{"formula": "initially adsorbate-free GaAs(110) slab with Cl added at an areal density of 5.9 nm⁻²", "case": "recoil ejection of GaCl from the surface, outward normal recoil direction for the entire GaCl unit, held by 2 Ga-As and 1 Ga-Cl bonds to the surface, Ga 1.95 Å below the uppermost atom, 1.35 nm² slab at 0 K", "xc": "r2SCAN", "remark": "not checked against measurements", "rigid separation energy of neutral GaCl from the surface (no atoms relaxed) [eV]": 3.23}
{"formula": "hydroxylated β-Ga2O3(010) surface with 5.8 terminal and 5.8 bridging OH groups per nm²", "case": "surface Ga atom (bonded to 5 O, and to Cl of the adsorbate; 1.8 Å below the adsorbate-free surface's top heavy atom) beside reacted SiMe3Cl (split into C3H9Si (on O) and Cl (on Ga)), areal coverage of 0.73 per square nanometer", "xc": "r2SCAN on r2SCAN+rVV10 geometries", "remark": "other products may be lower", "Q_Bader of Ga (ground state) [e]": 1.95, "Bader charge of Ga with the core hole (hole charge included) [e]": 2.33}
{"formula": "rutile titanium(IV) oxide", "sg": "P42/mnm", "case": "Rh incorporated on the Ti sublattice, charge +1, spin 1, about Cs symmetry, nucleus: Ti with 6 O at 1.82 to 2.16 Å, 3.66 Å from the atom with the most spin, mean of 2 alike", "xc": "PBEsol on HSE06 geometries", "remark": "not checked against measurements", "nuclear quadrupole coupling constant C_Q of ⁴⁷Ti [MHz]": -23.9}
{"formula": "polar orthorhombic (Pca21) Hf0.5Zr0.5O2 with Cr on 12.5% of the cation sites and compensating vacancies on 3.12% of the O sites", "case": "stress-free, one quasi-random Hf14Zr14Cr4O62 cell, lowest unconstrained path found for polarization reversal in 32 formula units", "xc": "HSE06 on r2SCAN+rVV10 geometries", "remark": "not checked against measurements; the path passes a structure below both polar states; may not be the barrier out of the starting state; the saddle is unconfirmed", "transition-state energy for polarization switching, relative to the initial polar state [meV per formula unit]": 8.0}
{"formula": "reaction Al(CH3)2Cl* → Al(CH3)2* + Cl* on Al-terminated γ-TiAl(110) precovered with 8.8 CH3 per nm²", "case": "lateral cell area: 1.37 nm²", "xc": "harmonic transition-state theory on optB88-vdW//rev-vdW-DF2", "remark": "the same calculation in rev-vdW-DF2 missed its lab check on clean surfaces' barriers; the layer has a lower arrangement that the search missed; the barrier may be too high, as the path starts above the reactants' lowest state; the saddle has no imaginary mode on a rigid slab; the surface itself rearranges; counts from the reactant's rearranged layer; the top may be too high, as its layer is in a higher form than the reactant's; the search may have missed a lower arrangement of the layer; may include a further rebuilding of the surface; the layer is metastable; may be too fast, as any rise to the separated fragments isn't counted", "log10 γ (reaction probability per gas-phase collision with the surface, no blocking by the layer, 300 °C)": -16.4}
{"formula": "amorphous oxide with a metal composition of In:Ga:Zn = 1:2:1", "case": "O atom (bonded to 3 In and 1 Ga; 3.74 Å from the defect) at an O vacancy holding two H (charge 0; as two H on metals; the missing O was bonded to 2 Ga and 1 Zn; nearest metals Zn at 1.7 Å, Ga at 1.9 Å, Ga at 2.1 Å, Ga at 3.1 Å and Zn at 3.3 Å)", "xc": "HSE06 on r2SCAN geometries", "remark": "such values missed their lab check; a learned potential made the glass", "¹⁷O NMR quadrupolar coupling parameter C_Q [MHz]": 1.71}
{"formula": "gold", "sg": "Fm-3m", "case": "Cr on Au's site at the 1/2⟨110⟩ 60° dislocation, b = 1/2⟨110⟩, line direction ⟨110⟩, slip plane (111), defect spacing of 8.7 Å along the line", "xc": "RPBE on PBEsol geometries", "remark": "the same calculation in r2SCAN missed its lab check in other metals; only the best place tried, as it's hardly bound or is repelled", "defect–dislocation interaction energy, with attraction counted as positive [eV]": 0.00}
{"formula": "GaAl3P4", "sg": "P-43m", "case": "Ca on Ga's site, an ordered alloy", "xc": "DD-RSH-CAM", "remark": "not converged with the cell's size; a lower state may be missing; this method missed its lab check", "E(-1/0) - E_VBM [eV]": 0.51, "E_CBM - E(-1/0) [eV]": 1.96}
{"formula": "hydrogen loss from adsorbed CH3C (CH3C* → CH2C* + H*) on the Ni/Si-terminated NiSi(010) slab with bulk axes b < a < c", "xc": "harmonic transition-state theory on rev-vdW-DF2", "remark": "this method missed its lab check on barriers", "log10 k_f(200 °C) in s⁻¹": 7.7, "log10 k_f(300 °C) in s⁻¹": 8.5, "log10 k_f(400 °C) in s⁻¹": 9.1, "log10 of the reverse reaction rate per site in s⁻¹ at unit coverages and 300 °C": 6.6}
{"formula": "O vacancy near an interface of the Al2O3/SiO2/Si(001) stack", "case": "2.6 Å into amorphous SiO2 from interface 4, the lower (001) face of Si against SiO2, site bonded to 2 Si", "xc": "HSE06", "remark": "one site in one model; the defect moves or rebonds away from this site", "net spin polarization N↑ − N↓ in charge state +2 [μ_B]": 0.00, "closest Si–Si distance across the vacancy at charge +2 [Å]": 3.87}
{"formula": "single Ir-for-Mo substitution 2.4 Å under the terminating Si plane of Mo3Si(110)", "xc": "rev-vdW-DF2", "remark": "this method missed its lab check on pure metals", "substitution energy of Ir for Mo relative to bulk Ir and bulk Mo [eV]": 0.43, "ΔE_seg (this site minus the equivalent site at 4.1 Å depth) [eV]": -0.30}
{"formula": "otherwise unpassivated Ge(001)-(2×1)", "case": "reaction H* + H* → H2(g) (recombinative desorption) at facing atoms of two dimer rows (Ge-H and Sn-H), lateral cell area of 2.56 nm²", "xc": "HSE06-D3(BJ)//r2SCAN+rVV10", "remark": "r2SCAN+rVV10 missed its lab check on barriers", "forward reaction barrier, E_a,fwd [eV]": 1.59, "E_a,rev (from adsorbed products) [eV]": 1.17}
{"formula": "bare non-crystalline Al2O3", "case": "C atom (in C5H7O2; bonded to H and 2 C) of reacted acetylacetone (enol) (split into C5H7O2 (on Al) and H (on O)), areal coverage of 0.90 per square nanometer", "xc": "r2SCAN ΔSCF on r2SCAN+rVV10 geometries", "remark": "not checked against measurements; one small patch, and a learned potential made the glass; other products may be lower", "BE(C 1s) − BE(C 1s of C bonded to H and 2 C in Hacac gas) [eV]": 0.41, "initial-state part of the C 1s shift (relative to C bonded to H and 2 C in gaseous Hacac) [eV]": 1.24, "final-state (screening) part of the C 1s shift (relative to C bonded to H and 2 C in gaseous Hacac) [eV]": -0.83}
{"formula": "bond-breaking step that turns adsorbed CH3NH2 into adsorbed CH3NH plus hydrogen adatom on Si/Ti-terminated Ti5Si3(0001)", "xc": "optB88-vdW//rev-vdW-DF2", "remark": "the same calculation in rev-vdW-DF2 missed its lab check; the program warned about an electronic state", "barrier height from the adsorbed reactant to the transition state [eV]": 0.75, "transition-state energy referenced to the vapor-phase reactant [eV]": -0.69}
{"formula": "low quartz (silicon(IV) oxide)", "case": "Zr–O complex (Zr_Si–O_i), total spin moment of 1 μB in the +1 charge state and 0 μB in the 0 charge state", "xc": "HISS", "remark": "it has rearranged away from the named sites; such values missed their lab check", "reorganisation energy λ for q = +1, starting at the q = 0 equilibrium geometry [eV]": 2.13, "reorganisation energy λ for q = 0, starting at the q = +1 equilibrium geometry [eV]": 3.04}
{"formula": "m-hafnium(IV) oxide", "case": "Ca–H complex (Ca_Hf–H_i), total spin moment of 0 μB in the +1 charge state and 1 μB in the 0 charge state, with a metastable structure in the 0 charge state", "xc": "HSE06", "remark": "one charge is never the lowest (negative U); the carrier changes its orbital on the way; one vibration describes it poorly; from an extrapolated curve; such barriers missed their lab check, and real ones can be far lower", "ΔE_b for electron capture, q = +1 (classical, from potential energy curves along the configuration coordinate) [eV]": 0.00, "activation barrier for capture of an electron at charge +1, Marcus model [eV]": 0.06}
{"formula": "bare tetragonal W2N(001), of the β-Mo2N type", "case": "ordered monolayer of the thiol C10H5F17S (R-SH → RS* + ½ H2, R = 1H,1H,2H,2H-perfluorodecyl)", "xc": "rev-vdW-DF2", "remark": "not checked against measurements; the uncoated surface has a lower, rebuilt form; a small difference, which magnifies errors", "differential reaction energy per molecule from 2.18 to 2.73 molecules/nm² (negative = favorable) [eV]": -3.0, "differential reaction energy per molecule from 2.73 to 3.64 molecules/nm² (negative = favorable) [eV]": -2.7}
{"formula": "first saddle point for oxidation of the Si-Si bond of SiH(SiH3)2-SiH3, a cluster model of silicon, by the HO2⁻ anion in water", "case": "6 further explicit waters, etchant at 1 mol/L, multistep oxidation; at this point: Si-O forms", "xc": "B3LYP-D4/C-PCM", "length of the Si–Si bond to the leaving group [Å]": 2.340, "absolute value of the imaginary frequency [cm⁻¹]": 34}
{"formula": "4H-carborundum", "case": "Pt incorporated on the Si sublattice, 4H polytype, charge -2, spin 1, on the hexagonal site of Si, about C3v symmetry, nucleus: Si with 4 C at 1.82 to 1.91 Å, 3.1 Å from the atom with the most spin, mean of 3 alike", "xc": "HSE06", "remark": "the ground state is unsure; the isotropic part lacks core polarization", "²⁹Si isotropic hyperfine coupling constant [MHz]": 4.58, "anisotropic part b of the silicon-29 hyperfine interaction (where A∥ = a + 2b) [MHz]": -0.39}
{"formula": "In-Zn-O in the amorphous phase (In:Zn at. ratio 2:1)", "case": "In atom (bonded to 5 O; 2.43 Å from the defect) at an O vacancy (charge +2; the missing O was bonded to 4 In and 1 Zn; nearest metals Zn at 2.3 Å, In at 2.4 Å, In at 2.4 Å, In at 2.5 Å and In at 2.8 Å)", "xc": "r2SCAN", "remark": "not checked against measurements; a learned potential made the glass; includes a lasting rearrangement of the glass; without the cell's charged background, about 0.2 eV higher per unit of positive charge; with the core hole its sign may differ", "In 1s binding energy shift without final-state effects, relative to the In average in the defect-free film [eV]": 0.38, "initial-state contribution to the In 1s binding energy shift, referenced to the same atom with no defect present [eV]": -0.04}
{"formula": "conversion of NH2OH and GeH3(GeH3) to GeH2(GeH3)(ONH2) and H2 in an aqueous medium", "case": "undissociated solutes at 1 mol L⁻¹ in pure water, no explicit solvent molecules", "xc": "ωB97M-V/C-PCM//B3LYP-D4", "remark": "checked against only a few measurements", "reaction free energy at 25 °C [kJ mol⁻¹]": 9.4}
{"formula": "a Si dangling bond (backed by three C) with N in place of the Si near the interface of Al2O3 on 4H-SiC(0001)", "case": "0.9 Å into the 4H-SiC from interface 1, the Si face, (0001), of 4H-SiC against Al2O3", "xc": "HISS", "remark": "one site in one model; shallow levels aren't counted", "equilibrium charge state at E_F = E_C in 4H-SiC [e]": -1}
{"formula": "rhombohedral lanthanum aluminium oxide", "sg": "R-3c", "case": "Au incorporated on the La sublattice", "xc": "r2SCAN with HSE06 band edges", "remark": "a lower state may be missing; a further charge may be stable", "highest thermodynamically stable charge state [e]": 1}
{"formula": "bixbyite diindium trioxide", "sg": "Ia-3", "case": "C–Ga complex (C_O–Ga_In), charge +3, spin 1/2, on the In site with 6 O at a mean 2.19 Å, about C1 symmetry, nucleus: In with 5 O at 2.06 to 2.17 Å, 3.53 Å from the atom with the most spin", "xc": "HSE06", "remark": "probably depends on the cell's size; the isotropic part lacks core polarization", "¹¹⁵In isotropic hyperfine constant [MHz]": 608, "axial hyperfine parameter b for indium-115 (with A∥ = a + 2b) [MHz]": 6.80}
{"formula": "In-Ga-O in the amorphous phase (In:Ga at. ratio 2:1)", "case": "O atom (bonded to 2 In and 1 Ga; 3.71 Å from the defect) at interstitial H (charge -1; as a hydroxyl; nearest metals Ga at 2.4 Å, In at 2.5 Å, In at 2.7 Å, In at 2.7 Å and In at 2.8 Å)", "xc": "HSE06 on r2SCAN geometries", "remark": "such values missed their lab check; a learned potential made the glass; metals trap two of the electrons, and in HSE06 such forms are almost never as stable as charge +1", "¹⁷O NMR quadrupolar coupling parameter C_Q [MHz]": -4.49}
{"formula": "amorphous oxide with a metal composition of In:Ga:Zn = 2:1:2", "case": "O atom (neighbours In at 2.02 Å (which has 5 O), In at 2.16 Å (5 O), In at 2.24 Å (4 O); 3.88 Å from the defect) at an O vacancy holding one H (charge -1; as H on metal; the missing O was bonded to 3 In and 1 Ga; nearest metals Ga at 1.8 Å, In at 2.2 Å, In at 2.4 Å, In at 2.5 Å and Ga at 3.4 Å)", "xc": "LAK on r2SCAN geometries", "remark": "such values missed their lab check; a learned potential made the glass; it may ionize in a larger cell; metals trap two of the electrons, and in HSE06 such forms are almost never as stable as charge +1", "¹⁷O NMR quadrupolar coupling parameter C_Q [MHz]": -2.51, "electric-field-gradient (EFG) asymmetry η": 0.72}
{"formula": "adsorbate-free Ir(111)", "case": "band of the Ir-Si stretch of Si bonded to three C and Ir (mixed with the skeletal bend at Si bonded to three C and Ir; one mode per cell) at the reacting site after the step SiHMe3 → SiMe3* + H*, A_cell = 1.0 nm²", "xc": "r2SCAN+rVV10", "remark": "not checked against measurements; the product may have lower forms", "out-of-plane IR intensity per cell [km/mol]": 14}
{"formula": "Pca2₁ Hf0.5Zr0.5O2 with 12.5% Ti on the cation sites", "case": "(111) film, -2% biaxial strain, Hf14Zr14Ti4O64 SQS cell, homogeneous polarization switching with polar and spacer layers interchanged", "xc": "LDA", "remark": "the same calculation in r2SCAN+rVV10 missed its lab check; real films switch at far lower fields", "E_c (intrinsic, max. path slope, forward) [MV/cm]": 12.0, "homogeneous-switching coercive field from the path's steepest slope, backward [MV/cm]": 9.6}
{"formula": "atomic N adsorbed on GaN(0001), with three F for every four top Ga atoms", "case": "surface concentration 0.95E14 cm-2", "xc": "RPBE-D3//r2SCAN+rVV10", "remark": "not checked against measurements; the slab has an unscreened polarization field; a bond of the surface opens", "E_ads (negative for stable adsorption) [eV]": -1.96, "adsorption energy per half N2 molecule consumed, free N2 as reference [eV]": 3.10}
{"formula": "a-SiC:H (42 at.% H, Si40C44H60)", "case": "reaction Si-Si + CH3OH → Si-OCH3 + H-Si of one molecule with one Si-Si bond, selected typical bond: 2.47 Å, target Si coordination: 3 C and 1 Si, leaving Si coordination: 3 C and 1 Si, angles to the bond at the leaving atom: 94°, 119°, 126°", "xc": "r2SCAN on r2SCAN+rVV10 geometries", "remark": "not checked against measurements; the glass is a bond-switching model", "ΔE(free molecule + empty glass → pre-reaction complex) [eV]": 2.40}
{"formula": "a free-standing (112) film of 8 cation layers cut from tetragonal (P42/nmc) Hf0.5Zr0.5O2", "case": "indexed on a 3.6 × 3.6 × 5.2 Å cell, Hf and Zr in alternate planes, with 3 HCl taken up on each face per 37 Å² cell", "xc": "LDA on r2SCAN+rVV10 geometries", "remark": "not checked against measurements; it may have no barrier to the lower form; only metastable", "ΔE vs. bulk m-phase (P21/c) and free HCl at 0 K [meV per cation]": -97.9}
{"formula": "germanium (100)-(2×1) surface, dimer dangling bonds each saturated by one H", "case": "reaction Ge-H* + MgCp2 → Ge-Mg(C5H5)* + CpH (ligand exchange on a hydrogen-ended surface), lateral cell area of 1.28 nm²", "xc": "HSE06-D3(BJ)//r2SCAN+rVV10", "remark": "not checked against measurements", "surface reaction barrier from the adsorbed reactant, E_act [eV]": 1.06, "transition-state energy relative to the separated reactants [eV]": 0.45, "E_a,rev (from adsorbed products) [eV]": 0.78, "overall energy barrier including desorption (largest rise from any state to a later one) [eV]": 1.06}